Computed values

HSE06@PBE run on K₃TaNb₂O₉ (potassium tantalum niobium oxide) in P4/mmm finished: calculated band-gap energy = 3.44 eV